DFT results

hybrid DFT (HSE06) gives a vacancy of In in InGaZnO4 (space group P2/m) (Ga and Zn ordered in rows, charge -2, spin 1/2, on the In site with 6 O at a mean 2.19 Å, about Cs symmetry, nucleus: In with 6 O at 2.09 to 2.26 Å, 2.23 Å from the atom with the most spin, mean of 2 alike) a quadrupole coupling eQVzz/h of ¹¹⁵In of 158 MHz, a field-gradient asymmetry η of 0.53, a net spin on the atom (in its Voronoi cell) of -0.005 electrons, a net s spin on the atom (in its PAW sphere) of -0.003 electrons and a net p spin on the atom (in its PAW sphere) of -0.005 electrons.
PBEsol on HSE06 geometries predicts that a vacancy of In in bixbyite In2O3 (space group Ia-3) (charge 0, spin 1/2, on the In site with 6 O at a mean 2.19 Å, about C2 symmetry, nucleus: In with 5 O at 2.09 to 2.19 Å, 2.51 Å from the atom with the most spin, mean of 2 alike) has a quadrupole coupling eQVzz/h of ¹¹⁵In of 276 MHz and a net spin on the atom (in its Voronoi cell) of -0.001 electrons.